Simulation summary

We ran rev-vdW-DF2 with spin-orbit coupling on monolayer PtSe2 on a polar monolayer of CuGaP2Se6 (√3×√3 on 1×1 cells, rotated by 30°, the polar layer strained to fit, the polar layer's dipole towards PtSe2, which lies on its side with the Cu) (remark: not checked against measurements) and found that its conduction-band offset (CBO) of PtSe2 with respect to the polar layer is 0.087 eV and its PtSe2 conduction band edge position versus the vacuum level outside the polar layer's bottom surface is -4.880 eV.